First-principles data

DFT (r2SCAN) gives an Al atom occupying a C lattice site in 4H-silicon carbide (4H phase, q = -1, C lattice site with 4 C–Si distances of 1.89 Å) (remark: such values missed their lab check; metastable, as the same atoms form a lower defect) an initial-state C 1s binding-energy shift from the perfect crystal (mean over 9 atoms 3.2 Å from the defect's centre, the lower in value of 2 sorts there) of -0.41 eV and an initial-state C 1s binding-energy shift from the perfect crystal (one atom 3.2 Å from the defect's centre, the higher in value of 2 sorts there) of -0.35 eV.